First-principles data

When AgGe₂Te₄ (P4̄2m) is calculated with r2SCAN+rVV10, the permittivity at 633 nm (ε1) is 8.6 and the permittivity at 633 nm (ε2) is 8.4.